First-principles data

Formula, Case, Theory, Remark, Result
the gas-phase dissociation SnCl3(O2CH) → SnCl2(O2CH) + Cl, -, r²SCAN-D4//ωB97X-D3(BJ), not checked against measurements, bond cleavage energy at 0 K 3.41 eV
O-site N dopant in a-InGaZnO4 (3 K/ps quench), "O site, original bond lengths 1.82 Å (Ga), 1.91 Å (Zn), 2.07 Å (In)", HISS, "a learned potential made the glass; not checked against measurements, and a related check on crystals missed; one site in one model", "ΔE_rxn of O vacancy filling (½N2 reference, charge 0 → -1, EF = EC, negative when favored) -0.31 eV; ΔE_rxn of O vacancy filling (½N2 reference, charge +2 → -1, EF = EC, negative when favored) -2.66 eV"